First-principles data

According to DFT (PBEsol), Ge_P (3-fold site) in Ca3Cu2Zn2P4 (P-3m1, No. 164) (substitution level 1/12) has a substitutional energy of 1.33 eV.

At the rev-vdW-DF2 level, As_Se (site 2 of 4) in HfZrSn2Se8 (P-3m1, No. 164) (substitution level 1/24) (remark: doubtful) shows a substitutional energy of 1.51 eV.

At the DFT (PBEsol) level, Sn substituting for Al in hexagonal CsAlF4 (P-62m) (1 in 6) (remark: doubtful: two programs disagree under PBEsol) shows a substitutional energy of 6.26 eV.

According to DFT (PBEsol), Mn_Co (6-fold site) in NiCo2O4 (Imma, No. 74) (substitution level 1/8) (remark: doubtful) has a substitutional energy of -1.39 eV.

At the PET-MAD-S 1.6 (machine-learned potential) level, Br_F (site 1 of 4) in MgAu2F8 (P21/c, No. 14) (substitution level 1/32) shows a substitutional energy of 2.19 eV.

At the DFT (PBEsol) level, Sn_Te in TlSe-type InGaTe2 (substitution level 1/16) shows a substitutional energy of 1.10 eV.

At the SevenNet-l3i5 (machine-learned potential) level, S_As in MgZnSn2As4 (I-4, No. 82) (substitution level 1/16) shows a substitutional energy of -0.69 eV.

At the r2SCAN meta-GGA level, Sn_Al in MgY2Al (P4/mmm, No. 123) (substitution level 1/8) shows a substitutional energy of -0.83 eV.

At the MACE-MPA-0 (machine-learned potential) level, B_P (next to 4 Sc, 4 Ti and 1 Zr) in ScZrTi2P2 (I4mm, No. 107) (substitution level 1/10) shows a substitutional energy of 2.70 eV.

According to PET-OMat-S (machine-learned potential), As_Si (next to 4 Ni) in VNiSi (P3m1, No. 156) (substitution level 1/12) has a substitutional energy of 0.53 eV.

At the MACE-MPA-0 (machine-learned potential) level, Al_Ga (site 2 of 4) in Ga8PAs7 (R3, No. 146) (substitution level 1/16) shows a substitutional energy of -0.25 eV.

According to PET-OMAD-S (machine-learned potential), As_Si in cubic inverse perovskite Ca3SiO (substitution level 1/7) has a substitutional energy of -1.17 eV.

At the DFT (PBEsol) level, Mn_Ag in NaAg3TiTe4 (P-43m, No. 215) (substitution level 1/12) shows a substitutional energy of 0.71 eV.

According to DFT-LDA, Sn substituting for In (site 3 of 3) in In3GaAs4 (P-4m2) (1 in 12) (remark: doubtful: it includes the strain energy of another functional's geometry) has a substitutional energy of 0.77 eV.

According to r2SCAN+SOC, Ta_W in WPt3 (P63/mmc, No. 194) (substitution level 1/6) (remark: doubtful: it includes the strain energy of another functional's geometry) has a substitutional energy of -2.19 eV.

According to PET-OMat-S (machine-learned potential), Co_Al (next to 8 Al and 4 Ti) in TiAl2 (I41/amd, No. 141) (substitution level 1/16) has a substitutional energy of 0.34 eV.

According to N12, W_Nb (site 1 of 5) in Nb14ZnSn (P4/mmm, No. 123) (substitution level 1/28) (remark: doubtful: it includes the strain energy of another functional's geometry) has a substitutional energy of -0.21 eV.

According to PET-OMAD-S (machine-learned potential), Ca_Ir in MoIr3 (P63/mmc, No. 194) (substitution level 1/18) has a substitutional energy of 2.75 eV.

According to PET-OMat-S (machine-learned potential), Sb_Ag in Zr2AgSe4 (I41/amd, No. 141) (substitution level 1/4) has a substitutional energy of 1.92 eV.

According to DFT (PBEsol), Sn substituting for Tl in PdAgTl2Cl6 (Fm-3m) (1 in 8) (remark: doubtful) has a substitutional energy of 0.59 eV.

According to BEEF-vdW, Br_Cl (2-fold site) in H8CdCuO4Cl4 (P-1, No. 2) (substitution level 1/12) (remark: doubtful: it includes the strain energy of another functional's geometry) has a substitutional energy of 0.36 eV.

At the r2SCAN meta-GGA level, Pd substituting for Pt (next to 9 Cu and 3 Pt) in PtCu (Pmc21) (1 in 12) shows a substitutional energy of 0.10 eV.

According to r2SCAN+SOC, Zr_Sb in famatinite Cu3SbS4 (I-42m, No. 121) (substitution level 1/4) (remark: doubtful: it includes the strain energy of another functional's geometry) has a substitutional energy of -4.03 eV.

At the HSE06 hybrid DFT level, Zr_Ti (12-fold site) in Ti6Ga2P (P-62m, No. 189) (substitution level 1/18) shows a substitutional energy of 0.53 eV.

At the DFT (PBEsol) level, Ti_Ge in ZnGeO3 (Pnma, No. 62) (substitution level 1/8) shows a substitutional energy of -4.25 eV.

At the DFT (PBEsol) level, Li_Mg in MgPt3 (Cmmm, No. 65) (substitution level 1/8) shows a substitutional energy of 0.43 eV.

According to HSE06+D3(BJ), As substituting for S (site 3 of 4) in W2MoVS8 (Imm2) (1 in 16) (remark: doubtful: the cells may differ in a second way, such as a distortion that only some of them made, so their differences needn't come from the stated change) has a substitutional energy of 2.44 eV.

According to optB88-vdW, C_N in Sc4Ge2N (I4/mmm, No. 139) (substitution level 1/5) (remark: doubtful: it includes the strain energy of another functional's geometry) has a substitutional energy of 2.46 eV.

At the HSE06 hybrid DFT level, Cl_O (2-fold site) in hexagonal KLiSO4 (substitution level 1/24) shows a substitutional energy of 3.21 eV.

According to DFT (PBEsol), Pb substituting for Mg in MgMnP (P4/nmm) (1 in 8) has a substitutional energy of 1.88 eV.

At the HSE06 hybrid DFT level, Ge_Al (9-fold site) in Ti6Rh7Al16 (Fm-3m, No. 225) (substitution level 1/16) shows a substitutional energy of -0.15 eV.

At the PET-MAD-S 1.6 (machine-learned potential) level, P substituting for B in BaIrRhB2 (I-4m2) (1 in 10) shows a substitutional energy of -1.12 eV.